| Compound | Symmetry | Method | Shear modulus (Hill average) [GPa] | Young's modulus (Hill average) [GPa] | Elastic constant C11 [GPa] | Elastic constant C12 [GPa] | Elastic constant C13 [GPa] | Elastic constant C33 [GPa] |
|---|---|---|---|---|---|---|---|---|
| rhombohedral Po3Bi2 | No. 166 | PET-MAD-S 1.6+D3(BJ) (machine-learned potential) | 14.46 | 38.58 | 58.06 | 24.00 | 33.51 | 50.52 |